Simulation summary

- CdZn$_{2}$S$_{2}$Se [R3m]: DFT-HSE06 ΔH$_{f}$ -0.81 eV per atom
- Sc2InN3 [P-3m1], +1% uniaxial strain along [0001]: PET-OMat-S (machine-learned potential) lattice thermal conductivity at 300 K, averaged over x, y and z 9.271 W/(m K), basal-plane (⊥ c) lattice thermal conductivity at T = 300 K 10.48 W/(m K), κ$_{ph}$ ∥ c at 300 K 6.849 W/(m K), orientation-averaged phonon thermal conductivity at 300 K for isotopically pure material 9.277 W/(m K)
- Al$_{3}$P$_{2}$Sb [I-4m2], -1% (001) biaxial strain: HSEsol theoretical band-gap energy 1.40 eV
- TiSnS$_{4}$ [P-3m1], +2.25% (0001) biaxial strain: r²SCAN+D3(BJ) theoretical min. direct gap 0.680 eV
- LaCu$_{2}$Si$_{2}$ [Fmmm]: DFT (LDA) atomic volume 16.2 Å^3/atom
- LiCN [Pmmn]: HSE06+BSE binding energy E$_{b}$ of the lowest-energy direct exciton 2.227 eV, excitation energy of the lowest-lying bright excitonic state 4.314 eV, 589 nm refractive index with excitonic contributions included 1.804
- Cd$_{5}$S$_{4}$Te [R3m]: DFT-r2SCAN (remark: without LO-TO splitting) maximum zone-center phonon frequency (no LO-TO splitting) 291 1/cm
- Ta2MoAu [Fm-3m]: EAM (force field) bulk modulus B$_{0}$ 194 GPa
- Mn$_{2}$PtGe [P4/mmm], -3.6% strain along the [100] axis, no transverse cell relaxation: HSE12 theoretical band-gap energy 0.00 eV
- L10 MnAl, -0.5% strain applied along the [100] axis: HISS (remark: doubtful; without LO-TO splitting) maximum zone-center phonon frequency (no LO-TO splitting) 271 1/cm
- PdAuSn [F-43m]: DFT-HSE06 (remark: doubtful: the cell is unstable against strain in DFT) C$_{11}$ 87.70 GPa, C$_{12}$ 111.3 GPa, C$_{44}$ -23.17 GPa
- lonsdaleite Si, -0.75% (0001) biaxial strain: DFT (LDA) lowest optical-branch frequency at the BZ center (negative for an imaginary mode) 95.06 1/cm